[r2SCAN+rVV10] ordered Hg0.4Cd0.4Zn0.2Se [I-4m2]: density = 6.60 g/cm³, energy above competing phases = 23 meV/atom, cohesive energy = 2.47 eV/atom
[r2SCAN+D4] BiSb2Se2 [C2/m], nonmagnetic calculation: density = 6.74 g/cm³, states at Fermi level = 0.008 per eV per atom
[r²SCAN] Dy4GeSe3 [I4/mmm]: density = 8.28 g/cm³, energy above competing phases = -5 meV/atom, states at Fermi level = 0.32 per eV per atom
[r2SCAN+D4] Hg2SiO4 [Fddd]: density = 8.36 g/cm³, energy above competing phases = 11 meV/atom
[r2SCAN+rVV10] Y3GaTe2 [Immm]: density = 5.82 g/cm³, energy above competing phases = 18 meV/atom, cohesive energy = 4.84 eV/atom, states at Fermi level = 0.25 per eV per atom
[r²SCAN] AlTi7N8 [Fm-3m]: density = 5.26 g/cm³, energy above competing phases = 72 meV/atom, cohesive energy = 6.50 eV/atom, states at Fermi level = 0.42 per eV per atom
[r2SCAN+rVV10] Ag13Zn2 [C2/m]: density = 10.27 g/cm³, energy above competing phases = 12 meV/atom, cohesive energy = 2.98 eV/atom, states at Fermi level = 0.25 per eV per atom
[r²SCAN] Y2Os [I4/mcm]: density = 8.33 g/cm³, energy above competing phases = 55 meV/atom, cohesive energy = 5.66 eV/atom, states at Fermi level = 0.65 per eV per atom
[r²SCAN] thallium copper hafnium selenide TlCuHfSe3 [Cmcm]: density = 7.91 g/cm³, energy above competing phases = -12 meV/atom, cohesive energy = 4.32 eV/atom
[r2SCAN+rVV10] manganese cadmium arsenide MnCd12As23 [P1]: density = 5.80 g/cm³, energy above competing phases = 71 meV/atom, cohesive energy = 2.58 eV/atom
[r2SCAN+rVV10] Hg2AgBS4 [Pmn2_1]: density = 6.57 g/cm³, energy above competing phases = 22 meV/atom, cohesive energy = 3.19 eV/atom
[r²SCAN] NdCuO2 [R-3m]: density = 5.78 g/cm³, energy above competing phases = 38 meV/atom
[r2SCAN+rVV10] La2O(CN2)2 [C2/c]: density = 5.03 g/cm³, energy above competing phases = -17 meV/atom, cohesive energy = 6.61 eV/atom
[r²SCAN] RhPt3 intermetallic [I4/mmm]: density = 19.07 g/cm³, energy above competing phases = -2 meV/atom, cohesive energy = 5.65 eV/atom, states at Fermi level = 1.27 per eV per atom
[r2SCAN+rVV10] In31RuTe16Se32 [Cm]: density = 5.10 g/cm³, energy above competing phases = 46 meV/atom, cohesive energy = 3.23 eV/atom
[r²SCAN] Hf2ZrN4 [C2/m]: density = 8.99 g/cm³, energy above competing phases = 13 meV/atom, cohesive energy = 7.24 eV/atom